Calculated properties

Task: estimate the DFT-PBEsol result for trigonal Mg₆S₄TeSe (P3, No. 143) (-3.6% biaxial strain in the (0001) plane).
Answer: strain energy Es 16.86 meV atom⁻¹ and direction-averaged in-plane stress σip (positive for tension) -3.149 GPa

Task: estimate the DFT-PBEsol result for monoclinic ZrSn₂PtS₈ (C2/m, No. 12).
Answer: theoretical Eg^dir 0.694 eV

Task: estimate the DFT (LDA) result for monoclinic ordered Ta₀.₅Nb₀.₅P (C2, No. 5) (+1% biaxial strain in the (010) plane).
Answer: theoretical bandgap energy 0.0 eV

Task: estimate the DFT-PBE result for cubic ZrCu₂Hg (Fm3̄m, No. 225).
Answer: elastic stiffness constant C44 73.82 GPa, ν_VRH 0.327, longitudinal wave velocity of the polycrystalline aggregate 4.209 km s⁻¹, polycrystalline shear wave velocity 2.136 km s⁻¹ and elastic Debye temperature θD 280.1 K